Q: What does r2SCAN meta-GGA give for Ti3Fe in Immm?
A: The net spin moment is 0.12 μ_B/atom.

Task: estimate the r2SCAN meta-GGA result for Sc₄Co₂Rh in R3̄m.
Answer: net spin moment 0.00 μ_B/atom

Q: What does r2SCAN meta-GGA give for NbCo₄Ru in F4̄3m?
A: The net spin moment is 1.25 μ_B/atom.

Q: What does r2SCAN meta-GGA give for SrCo₂Ga in P6₃/mmc?
A: The net spin moment is 0.00 μ_B/atom.

Q: What does r2SCAN+U+rVV10 give for Tl4CrI6 in Cccm?
A: The net spin moment is 0.00 μ_B/atom.

Q: What does r2SCAN meta-GGA give for RhPd2Pt5 in Fmmm?
A: The net spin moment is 0.51 μ_B/atom.

Task: estimate the r2SCAN+rVV10 result for C₁₇H₁₅N₂O₂ in Cc.
Answer: net spin moment 0.03 μ_B/atom

Task: estimate the r2SCAN+rVV10 result for Y2C in P-3m1.
Answer: net spin moment 0.00 μ_B/atom

Q: What does r2SCAN meta-GGA give for TiCu₄In in F4̄3m?
A: The net spin moment is 0.00 μ_B/atom.

Task: estimate the r2SCAN meta-GGA result for MnPt₂Ag in P4/mmm.
Answer: net spin moment 0.00 μ_B/atom

Task: estimate the r2SCAN meta-GGA result for Ca₂MnPt₂ in Immm.
Answer: net spin moment 0.00 μ_B/atom

Task: estimate the r2SCAN+rVV10 result for Rb₄N₂Br₃ in C2/c.
Answer: net spin moment 0.11 μ_B/atom

Q: What does r2SCAN meta-GGA give for CuMgF₅ in Immm?
A: The net spin moment is 0.00 μ_B/atom.

Q: What does r2SCAN+U give for SrNpO₂(SeO₃)₂ in P1̄?
A: The net spin moment is 0.00 μ_B/atom.

Task: estimate the r2SCAN+U result for RbBe₂CrF₈ in R3̄.
Answer: net spin moment 0.25 μ_B/atom

Task: estimate the r2SCAN meta-GGA result for Sr₁₀Cu₅WMo₄O₃₀ in C2/m.
Answer: net spin moment 0.00 μ_B/atom

Task: estimate the r2SCAN+U result for RbNp₂Cl₈ in P1̄.
Answer: net spin moment 0.64 μ_B/atom

Task: estimate the r2SCAN meta-GGA result for Cr4Rh5Ir4 in I4/m.
Answer: net spin moment 0.00 μ_B/atom

Q: What does r2SCAN meta-GGA give for MnFe₃ in Pmm2?
A: The net spin moment is 3.03 μ_B/atom.

Task: estimate the r2SCAN+U result for MgFeSi2O6 in C2/c.
Answer: net spin moment 0.00 μ_B/atom

Q: What does r2SCAN+U give for RbScPuCl₆ in P3̄1c?
A: The net spin moment is 0.67 μ_B/atom.

Q: What does r2SCAN meta-GGA give for LiRuO₄ in Cmcm?
A: The net spin moment is 0.17 μ_B/atom.

Task: estimate the r2SCAN+U result for β-CrPO₄ in Cmcm.
Answer: net spin moment 0.00 μ_B/atom

Task: estimate the r2SCAN meta-GGA result for Pd₆PtZn in Fm3̄m.
Answer: net spin moment 0.00 μ_B/atom

Q: What does r2SCAN+U give for CeSc₃(BO₃)₄ in R32?
A: The net spin moment is 0.05 μ_B/atom.

Task: estimate the r2SCAN meta-GGA result for BaLa2Zn in P4/mmm.
Answer: net spin moment 0.00 μ_B/atom

Q: What does r2SCAN+U+rVV10 give for TlCaTiBr₆ in C2/c?
A: The net spin moment is 0.11 μ_B/atom.

Task: estimate the r2SCAN+U result for MgCr₂O₂(PO₄)₂ in Fddd.
Answer: net spin moment 0.27 μ_B/atom

Task: estimate the r2SCAN meta-GGA result for Y₂Co₂Ga in C2/c.
Answer: net spin moment 0.00 μ_B/atom

When FeV2O4 (spinel, Fd-3m) is measured, the saturation moment per atom is 0.279 μB.
Q: What does r2SCAN+U give for FeV₂O₄ in I4₁/a?
A: The net spin moment is 0.00 μ_B/atom.

Q: What does r2SCAN+U give for Fe₆O₅F₇ in P1?
A: The net spin moment is 0.06 μ_B/atom.

When CoMn2O4 (spinel) is measured, the saturation moment per atom is 0.014 μB (4 K).
Q: What does r2SCAN+U give for CoMn₂O₄ in P1?
A: The net spin moment is 0.00 μ_B/atom.